Computed values

Task: estimate the r²SCAN on r²SCAN+rVV10 geometries result for bulk zinc blende (F-43m) GaN (remark: not checked against measurements).
Answer: excess energy over wurtzite bulk (P63mc) 13.8 meV per cation